A scandium-on-hafnium substitution in HfRhPtAl [I4̄m2] (on 1 of 8 sublattice sites) was studied in DFT-r2SCAN, where its substitution energy equals -0.4 eV.